Simulation summary

According to r²SCAN+rVV10 with HSE06 band edges, the monoclinic Zn3Mo2O9(10-2)/tetragonal Zr3GeO8(001) heterojunction has a valence offset (film less substrate) of 0.94 eV and a conduction offset (film less substrate) of -0.37 eV.

At the r²SCAN+rVV10 level, P-4m2 InGaP2(112) [zincblende (110)] on I-42d ZnSiAs2(110), fit 3 (remark: not checked against measurements) shows a valence offset (film less substrate) of -0.22 eV and a conduction offset (film less substrate) of -0.16 eV.

According to r²SCAN+rVV10 with HSE06 band edges, the hexagonal WS2(0001)/cubic MgAl2O4(111) heterojunction has a valence offset (film less substrate) of 0.30 eV and a conduction offset (film less substrate) of -5.46 eV.

At the r²SCAN+rVV10 with HSE06 band edges level, Fd-3m MgIn2S4(100) on P63mc GaN(11-20) shows a valence offset (film less substrate) of -1.05 eV and a conduction offset (film less substrate) of -1.52 eV.

According to r²SCAN+rVV10, F-43m GaP(110) on I-42d CuGaS2(110) has a valence offset (film less substrate) of -0.15 eV.

According to r²SCAN+rVV10 with HSE06 band edges, P63mc CdS(10-10) on Fm-3m Mg2Si(110) has a valence offset (film less substrate) of -1.53 eV and a conduction offset (film less substrate) of 0.12 eV.

According to r²SCAN+rVV10 with HSE06 band edges, the cubic ScPdSb(110)/cubic ScPtSb(110) heterojunction has a valence offset (film less substrate) of -0.05 eV and a conduction offset (film less substrate) of -0.43 eV.

At the r²SCAN+rVV10 with HSE06 band edges level, the TiO2(100) (P42/mnm)/tetragonal AlInP2(001) [zincblende (100)] heterojunction shows a valence offset (film less substrate) of -2.25 eV and a conduction offset (film less substrate) of -1.06 eV.

At the r²SCAN+rVV10 with HSE06 band edges level, the trigonal SnS2(0001)/rhombohedral Tl2O(0001) heterojunction shows a valence offset (film less substrate) of -1.65 eV and a conduction offset (film less substrate) of -0.33 eV.

According to r²SCAN+rVV10 with HSE06 band edges, I4/mmm Na2HgO2(001) on C2/c Bi2Ti4O11(100) has a valence offset (film less substrate) of 1.31 eV and a conduction offset (film less substrate) of 0.55 eV.

At the r²SCAN+rVV10 with HSE06 band edges level, the cubic AlSb(110)/monoclinic InNbO4(110) heterojunction shows a valence offset (film less substrate) of 3.41 eV and a conduction offset (film less substrate) of 0.10 eV.

At the r²SCAN+rVV10 with HSE06 band edges level, the tetragonal Sr4As2O(001)/tetragonal ZnGeAs2(100) heterojunction shows a valence offset (film less substrate) of -0.52 eV and a conduction offset (film less substrate) of 0.21 eV.